First-principles data

Zn2Co4Na2O7 (P4_2nm, #102) | PBE+U | V/N: 12.9 Å³/atom
ordered Sn0.5Ge0.5 (Fm-3m, #225) | PET-MAD-S 1.6 (machine-learned potential) | V/N: 23.9 Å³/atom
ordered In0.75Ga0.25Te (I422, #97), +0.75% (001) biaxial strain | PET-MAD-S 1.6 (machine-learned potential) | V/N: 32.5 Å³/atom
NiCoHfSi2 (I-4m2, #119) | r²SCAN | V/N: 13.2 Å³/atom